Calculated properties

## RbNpIrO6 (Imma)
HSE06 hybrid DFT results
theoretical direct band gap: 1.11 eV

## monoclinic Np2UNa2Se6 (C2/m, No. 12)
HSE06 hybrid DFT results
theoretical direct band gap: 1.70 eV